First-principles data

compound & symmetry & system & method & remark & result & expt. \\
\hline
BePbS$_{2}$ & #12 & - & GGA-PBEsol & - & lowest zone-center optical phonon frequency (negative if imaginary) -249.9 cm⁻¹ & - \\
cooperite (platinum(II) sulfide) & - & - & GFN1-xTB (tight binding) & doubtful: it relaxed to a cell whose proportions differ from the given one's by over 8% & lowest zone-center optical phonon frequency (negative if imaginary) 75.97 cm⁻¹ & - \\
lanthanum yttrium oxide (LaYO$_{3}$) & #156 & -1.5% biaxial strain in the (0001) plane & GGA-PBEsol & - & lowest zone-center optical phonon frequency (negative if imaginary) 119.3 cm⁻¹; isotropic average of the lattice thermal conductivity tensor at room temperature 5.230 W/m-K; κ$_{lat}$ ⊥ c at room temperature 5.227 W/m-K; lattice thermal conductivity κ$_{L}$ along c at room temperature 5.236 W/m-K; isotropic average of the lattice thermal conductivity tensor at room temperature in the absence of isotopic disorder 5.231 W/m-K & - \\
Ga3Al2P4Sb & R3m & - & MACE-MPA-0 (machine-learned potential) & - & lowest zone-center optical phonon frequency (negative if imaginary) 42.96 cm⁻¹ & - \\
CO2 & C2 & -3% biaxial strain in the (001) plane & r²SCAN & - & lowest zone-center optical phonon frequency (negative if imaginary) 161.8 cm⁻¹; ε$_{∞}$ (isotropic average) 2.711; static refractive index n(0) averaged over directions 1.647 & unstrained CO2 (cubic): refractive index 1.4 (at 589 nm, solid CO2) \\
Ag2HgGeS2Te2 & C2 & -4.5% uniaxial strain along [010] & MACE-MPA-0 (machine-learned potential) & - & lowest zone-center optical phonon frequency (negative if imaginary) 24.59 cm⁻¹ & - \\
LiNbCu$_{4}$ & #216 & - & PET-OMat-S (machine-learned potential) & - & lowest zone-center optical phonon frequency (negative if imaginary) 74.36 cm⁻¹ & - \\
TaTiC & Pmmn & - & PET-MAD-S 1.6 (machine-learned potential) & - & lowest zone-center optical phonon frequency (negative if imaginary) 103.3 cm⁻¹ & - \\